First-principles data

| Crystal | Symmetry | Functional | Result |
|---|---|---|---|
| AgCdICl₂ | Cm | DFT-PBEsol | electron effective mass m* 0.28 m0 |
| Ta3W4Mo | Pmm2 | r2SCAN+rVV10 | average DOS within approximately ±0.2 eV of the Fermi level 0.771 states/eV per atom |
| CaTlInBr4 | Cm | DFT-HSE06 | calculated band gap 3.78 eV |
| TaNbWMo | I4/mmm | DFT-PBEsol | formation energy -0.12 eV/atom |
| WMoRuNi | P1̄ | BEEF-vdW | average DOS within approximately ±0.4 eV of the Fermi level 0.690 states/eV per atom |
| Rh₂CuGa | Fm3̄m | DFT (LDA) | formation energy -0.38 eV/atom |
| Cd₅ZnSSe₅ | R3 | HSE12s | volume per atom 27.3 Å³ per atom |
| RbAgS | P6̄m2 | DFT-r2SCAN | lattice parameter a 4.373 Å; unit cell dimension c 4.912 Å; mass density 4.601 g/cm³; average nearest-neighbor distance 2.857 Å |